Computed values

compound, symmetry, functional, remark, net moment [μB/atom]
WMo2N3, Amm2, r2SCAN, -, 0.00
Fe3AlC, R-3m, r2SCAN, -, 0.00
YInN2, R3m, r2SCAN, the magnetic order is undecided, 0.01
Co2RhSi, F-43m, r2SCAN, -, 0.83